Calculated properties

At the r2SCAN level, KLiTe in P4/nmm shows a c-axis phonon thermal conductivity κ$_{ph}$ at T = 300 K (Boltzmann transport equation, r²SCAN meta-GGA) of 1.45 W/mK.